DFT results

| Compound | Space group | Case | Theory | Remark | Result |
|---|---|---|---|---|---|
| ZrAl3 | I4/mmm, No. 139 | cleavage fracture on (110) planes, D023 structure | r2SCAN | this method missed its lab check; r2SCAN probably overstates the clean faces' magnetism; leaves out plastic flow and lattice trapping | minimum Griffith mode-I fracture toughness over crack-front directions 0.87 MPa m^0.5; Griffith fracture toughness K_Ic (max. over crack front orientations) 0.88 MPa m^0.5 |
| c-BP | - | B-site Ce | DD-RSH-CAM | not checked against measurements | FWHM at room temperature of the luminescence from hole capture by a centre of charge 0 0.19 eV |
| As substitutional at the Sn site of freestanding single-layer 1T-SnSe2 | - | - | HSE06 | - | preferred charge state when the Fermi level lies at the middle of the band gap 0.00 e; q_max (stable charge states) 1 e; lower limit of the stable charge-state range -1 e |
| AlN(0001) slab with three F adatoms per four first-layer Al atoms | - | surface Al atom (bonded to F and 3 N; 1.7 Å below the adsorbate-free surface's top heavy atom) beside intact adsorbed HNMe2, coverage 1.00 per nm² | HSE06 ΔSCF on r²SCAN+rVV10 geometries | its lab check passed, but had no case like this; the slab has an unscreened polarization field; the slab's own field lowers the top's lines by roughly 0.55 eV against the substrate's; its calibration, in a metal, may not carry over; a bond of the surface opens | Al 2p3/2 BE (vs. E_vac of the adsorbate-free surface, one-point calibration to experiment) 79.79 eV |